crystal & symmetry & case & functional & remark & result \\
\hline
Si$_{6}$CGe$_{5}$ & C222, no. 21 & Al$_{Si}$ defect (next to 1 C), substitution level 1/12 & r2SCAN+rVV10 & - & theoretical highest occupied to lowest unoccupied eigenvalue gap 0.000 eV \\
MgV$_{2}$O$_{2}$F$_{8}$ & C2/m, no. 12 & sheet, 3-layer stack & rVV10 & - & electron affinity (EA) 6.6 eV \\
MnFe2Co & Pmm2 & - & MEAM (force field) & - & lowest optical phonon frequency at Γ (imaginary shown as negative) 63.00 cm^-1 \\
HfPt$_{6}$Ag & P4/mmm, no. 123 & - & LDA (VWN) & - & D(E) averaged from about 0.4 eV below to about 0.4 eV above E$_{F}$ 0.787 states/eV per atom \\
MgCu$_{2}$Zn$_{4}$ & I4/mmm, no. 139 & V$_{Zn}^{0}$ defect, 28-site supercell & r2SCAN meta-GGA & - & D(E) averaged from about 0.4 eV below to about 0.4 eV above E$_{F}$ 0.282 states/eV per atom \\
HfTiTa$_{2}$Ge$_{2}$ & I4mm, no. 107 & - & PET-OMat-S (machine-learned potential) & - & C$_{44}$ 52.27 GPa; polycrystalline Poisson's ratio ν (Hill average) 0.329 \\
(001)-oriented HfZrCuSi$_{4}$ surface & Cmcm, no. 63 & 7.3 Å slab & HSE06 hybrid DFT & - & theoretical band gap E$_{g}$ 0.0 eV \\
Ta2Ni3Ge & P63/mmc & (10-10) surface, 4.2 Å film & r2SCAN meta-GGA & - & average nearest-neighbor distance 2.405 Å; height difference between the highest and lowest nuclei in the film 2.708 Å; shortest interatomic distance d$_{min}$ 2.313 Å \\
YPd2Si & P63/mmc & (10-10) surface, 7.3 Å film & HISS & - & workfunction 3.7 eV \\
Rb2AgBr3Cl & Amm2 & - & BEEF-vdW & - & D(E) averaged from about 0.4 eV below to about 0.4 eV above E$_{F}$ 0.356 states/eV per atom; G$_{H}$ 5.30 GPa; VRH Young's modulus 13.47 GPa; polycrystalline Poisson's ratio ν (Hill average) 0.270 \\
Cs4MgAsP & R3m & - & HSE06 hybrid DFT & - & G$_{H}$ 5.08 GPa; VRH Young's modulus 13.40 GPa; ΔH$_{mix}$ relative to Cs$_{4}$MgAs$_{2}$ (R$\bar{3}$m) and Cs$_{4}$MgP$_{2}$ (R$\bar{3}$m) 0.681 meV/atom; polycrystalline Poisson's ratio ν (Hill average) 0.319; longitudinal sound speed in the polycrystalline material 2.409 km/s; polycrystalline shear wave velocity 1.243 km/s \\
VNiGa & P6$_{3}$/mmc, no. 194 & - & HSE06 hybrid DFT & - & D(E) averaged from about 0.2 eV below to about 0.2 eV above E$_{F}$ 0.648 states/eV per atom \\
SrCa$_{2}$WN$_{4}$ & Pmn2$_{1}$, no. 31 & K$_{Sr}$ defect, substitution level 1/4 & BLYP & - & total spin moment per cell 0.994 Bohr magnetons; maximum local spin moment 0.141 Bohr magnetons \\
MgMnP & P4/nmm, no. 129 & Sn$_{Mg}$ defect, substitution level 1/8 & r2SCAN meta-GGA & - & maximum local spin moment 3.164 Bohr magnetons \\
VPt$_{2}$SSe$_{5}$ & Cm, no. 8 & sheet, 1-layer & HSE06+D3(BJ) & - & maximum local spin moment 1.247 Bohr magnetons \\
ReSeTe & - & V$_{Se}^{0}$ defect (site 1 of 2) in a sheet, 36-site supercell & DFT (PBEsol) & - & electron affinity (EA) 4.3 eV \\
BaPt$_{2}$CuGa$_{4}$ & R$\bar{3}$m, no. 166 & - & r2SCAN meta-GGA & - & lattice constant a 4.295 Å; c lattice constant 28.92 Å; calculated density 9.380 g/cm³; average nearest-neighbor distance 2.674 Å; shortest interatomic distance d$_{min}$ 2.572 Å \\
MgY2Rh & P4/mmm & Ca substituting for Mg, 1 in 8 & r2SCAN meta-GGA & - & substitution energy E$_{sub}$ 0.8 eV \\
CrSi & P4/nmm & - & DFT (PBEsol) & - & D(E) averaged from about 0.4 eV below to about 0.4 eV above E$_{F}$ 0.461 states/eV per atom \\
(11$\bar{2}$0)-oriented HfPo surface & P6$_{3}$/mmc, no. 194 & 3.7 Å slab & DFT (PBEsol) & - & workfunction 3.7 eV \\
K$_{3}$AlO$_{3}$ & C2/m, no. 12 & Cd$_{Al}$ defect, substitution level 1/4 & DFT (PBEsol) & - & substitution energy E$_{sub}$ 6.8 eV \\
CoCu$_{6}$Al & P4/mmm, no. 123 & V$_{Co}^{0}$ defect, 32-site supercell & HISS & - & D(E) averaged from about 0.4 eV below to about 0.4 eV above E$_{F}$ 0.234 states/eV per atom; spin polarization ratio near the Fermi energy -0.13 %; maximum local spin moment 1.981 Bohr magnetons \\
C15 TaV$_{2}$ & Fd$\bar{3}$m, no. 227 & Na$_{Ta}$ defect, substitution level 1/8 & r2SCAN meta-GGA & doubtful & D(E) averaged from about 0.4 eV below to about 0.4 eV above E$_{F}$ 1.102 states/eV per atom \\
Sc$_{4}$TaNb$_{3}$O$_{16}$ & C2, no. 5 & - & DFT (PBEsol) & - & heat of formation -3.2 eV atom⁻¹ \\
Mg$_{9}$CdAu$_{6}$ & P$\bar{3}$1m, no. 162 & two solute atoms far from each other & OFR2 & - & D(E) averaged from about 0.4 eV below to about 0.4 eV above E$_{F}$ 0.325 states/eV per atom \\
(11$\bar{2}$0)-oriented PtAgBi$_{6}$ surface & R$\bar{3}$, no. 148 & 3.5 Å slab & DFT (PBEsol) & - & theoretical band gap E$_{g}$ 0.0 eV \\
(110)-oriented SrAgBi surface & F$\bar{4}$3m, no. 216 & 7.5 Å slab & HISS+SOC & - & theoretical min. direct gap 0.768 eV \\
PtZn$_{7}$ & Fm$\bar{3}$m, no. 225 & Zn$_{Pt}^{0}$ defect, supercell of 32 atoms, under zinc-rich conditions & MACE-MPA-0 (machine-learned potential) & - & defect formation enthalpy ΔH$_{f}$ 0.0 eV \\
Li$_{2}$MgI$_{4}$ & Cmmm, no. 65 & V$_{I}^{0}$ defect (5-fold site), 42-atom cell, μ$_{i}$ = μ$_{i}$(pure element) & r2SCAN+rVV10 & doubtful: it includes the strain energy of another functional's geometry & defect formation enthalpy ΔH$_{f}$ 4.0 eV \\
(11$\bar{2}$0)-oriented ZrCuAl surface & P$\bar{6}$m2, no. 187 & 8.4 Å slab & r2SCAN meta-GGA & - & average nearest-neighbor distance 2.564 Å; height difference between the highest and lowest nuclei in the film 6.669 Å; shortest interatomic distance d$_{min}$ 2.400 Å \\
Hf$_{2}$TiSnS$_{8}$ & P2/m, no. 10 & - & SOGGA & doubtful: it includes the strain energy of another functional's geometry & heat of formation -1.2 eV atom⁻¹ \\
CaYRh2 & P4/mmm & neutral Ca vacancy, 32-atom cell & r2SCAN meta-GGA & - & average outward movement of the atoms coordinating the defect site -0.045 Å; max. displacement of host atoms 0.171 Å \\